Ti2TaPt3 [No. 74], Nb on the Ti site (Nb_Ti) (next to 8 Pt, 2 Ta and 2 Ti), 1 in every 12 substituted by r²SCAN → lattice parameter along the a axis 3.963 angstrom, b 7.953 angstrom, cell length c 11.89 angstrom, avg. dopant–NN distance (12 neighbors) 2.813 angstrom, per-atom volume change ΔV/V0 0.335 %
Ti2GaN [No. 160], (11-20) surface plane, slab thickness = 4.4 Å by HSE06 → workfunction 3.54 eV